* P2S8 [C2/c, No. 15]: r²SCAN+D4 E_form -0.07 eV per atom
* YSc3S6 [C2/m]: r2SCAN E_form -2.26 eV per atom